* S3 Sn1 Tl4 (space group P4/ncc): r2SCAN+rVV10 calculated min. direct gap 0.67 eV, calculated energy gap including spin-orbit interaction 0.46 eV
* KV4O8 (space group C2/m): r2SCAN+U calculated min. direct gap 0.47 eV
* In1 Ni2 O6 Sb1 (space group R3): r2SCAN+U calculated min. direct gap 2.08 eV, calculated energy gap including spin-orbit interaction 2.02 eV
* HgGeBr4 (space group C2/m): r2SCAN+rVV10 calculated min. direct gap 2.33 eV, calculated energy gap including spin-orbit interaction 1.55 eV